We ran r²SCAN on a (11-20)-oriented surface of Hf2TaC2N (P3m1) (t_film = 6.4 Å) and found that its density of states within about 0.2 eV of the Fermi level is 0.407 states/eV per atom.
We ran OFR2 on Pb substituting for Nb in NbB2 (P-3m1) (1 in 18) and found that its density of states within about 0.4 eV of the Fermi level is 0.349 states/eV per atom.